Computed values

formula	case	functional	mean anion displacement relative to the cations [Å]	path-averaged effective charge of an anion [e]
polar orthorhombic (Pca21) HfO2 with Ti on 12.5% of the cation sites	(001) film at -2% biaxial strain, one quasi-random Hf28Ti4O64 cell, uniform polarization reversal with the polar and spacer layers swapping roles	r2SCAN+rVV10	0.611	-2.03